{"compound": "interstitial O near the interface of Al2O3 on cation-terminated In0.5Ga0.5As(001)", "system": "3.0 Å into the In0.5Ga0.5As from interface 2, the lower cation-terminated (001) face of In0.5Ga0.5As against Al2O3, bonded to 1 As + 1 Ga at charge 0, bonded to 2 Al + 1 Ga at charge -2", "method": "HISS", "remark": "one site in one model; shallow levels aren't counted", "charge state stable throughout the band gap of In0.5Ga0.5As [e]": 0.00}